Calculated properties

| Formula | System | Functional | Remark | Result |
|---|---|---|---|---|
| O_i in amorphous InGaZnO4 generated with a cooling rate of 270 K/ps | at a site where it rests at charge 0 as a peroxide ion, with O bonded to In at 2.16 Å, In at 2.19 Å, Zn at 2.37 Å, and O bonded to Zn at 1.96 Å, Zn at 2.06 Å, Fermi level at the conduction band minimum, against ½O2 | HISS | a learned potential made the glass; not checked against measurements, and a related check on crystals missed; one site in one model | E_f (q = 0) 0.72 eV; E_f (q = -2) -1.70 eV |
| Mo(PF2)2(PF3) on the (110) surface of molybdenum | - | optB88-vdW//rev-vdW-DF2 | the same calculation in rev-vdW-DF2 missed its lab check; a ligand is bound by another atom than usual; some starts fell apart, so it may be short-lived | formation energy taking Mo(s), HF(g), PH3(g) and H2(g) as the reference states -7.74 eV |
| the Ru vacancy on hcp Ru(10-11) | ideal cut, lowest-energy termination | DFT (r2SCAN) | not checked against measurements; may include the magnetism of the slab's underside; uses lower magnetic states in which it wasn't relaxed | formation energy relative to the bulk 1.25 eV |
| CH3C(CH3)N on the (111) surface of copper | - | RPBE//rev-vdW-DF2 | the same calculation in rev-vdW-DF2 missed its lab check | ΔE_f (vs. CH4(g), NH3(g), H2(g)) 3.83 eV |
| atomic carbon on the cobalt/silicon-terminated (100) face of CoSi precovered with silicon at 15.4 atoms/nm² | 1.17 nm² cell | r2SCAN+rVV10//rev-vdW-DF2 | the same calculation in rev-vdW-DF2 missed its lab check on clean surfaces; the surface itself rearranges; the slab's lower magnetic state isn't used | reaction energy of formation from gaseous CH4 and gaseous H2 1.55 eV; ΔE_ads relative to the clean surface (positive = weaker adsorption) -1.23 eV |
| SiF2CH3 adsorbed on Ni/Si-terminated NiSi(111) | - | RPBE//rev-vdW-DF2 | the same calculation in rev-vdW-DF2 missed its lab check | formation energy relative to CH4(g), SiH4(g), HF(g) and H2(g) -2.43 eV |
| interstitial O2 in amorphous Ga-Zn-O (Ga:Zn = 1:5) | at a site beside a void where it rests at charge 0 as a triplet O2 molecule, with O bonded to no metal, and O bonded to Zn at 2.47 Å, Fermi level at the conduction band minimum, against O2 gas | DD-PBE0 | a learned potential made the glass; not checked against measurements, and a related check on crystals missed; without dispersion; one site in one model; includes a lasting rearrangement of the glass | E_f (q = -2) -1.79 eV |
| Pt(CH3)3Cp adsorbed on Si-terminated PtSi(011) (axes b < a < c) | - | r2SCAN+rVV10//rev-vdW-DF2 | the same calculation in rev-vdW-DF2 missed its lab check | formation energy (against Pt(CH3)3Cp(g)) -1.06 eV; formation energy, ΔE_form, using solid Pt, CH4 gas and H2 gas as references 9.21 eV |
| F dopant at the O site of amorphous In-Zn-O with cation ratio In:Zn = 1:2 | at an O site originally bonded to In at 2.11 Å, In at 2.13 Å, In at 2.26 Å, In at 2.32 Å, Fermi level at the conduction band minimum, against ½F2 and ½O2 | HISS | a learned potential made the glass; not checked against measurements; one site in one model; includes a lasting rearrangement of the glass | E_f (q = +1) -0.82 eV |
| F dopant at the O site of amorphous In-Ga-O with cation ratio In:Ga = 2:1 | at an O site originally bonded to In at 2.08 Å, In at 2.14 Å, In at 2.15 Å, In at 2.40 Å, Fermi level at the conduction band minimum, against ½F2 and ½O2 | HISS | a learned potential made the glass; not checked against measurements; one site in one model | E_f (q = +1) -1.14 eV; E_f (q = -1) 1.23 eV |
| TiBr adsorbed on the N/Ti termination of TiN(100) | - | r2SCAN+rVV10//rev-vdW-DF2 | the same calculation in rev-vdW-DF2 missed its lab check | formation energy, ΔE_form, using solid Ti, HBr gas and H2 gas as references -0.96 eV |
| IrCl adsorbed on Ir(111) already carrying 16.5 Si adatoms per square nanometre | 1.03 nm² cell | optB88-vdW//rev-vdW-DF2 | the same calculation in rev-vdW-DF2 missed its lab check on clean surfaces; the surface itself rearranges; the layer rearranges into a lower form than its reference; an adsorbed state may be short-lived; the layer is metastable | formation energy, ΔE_form, using solid Ir, HCl gas and H2 gas as references -1.87 eV; ΔE_ads relative to the clean surface (positive = weaker adsorption) -1.77 eV |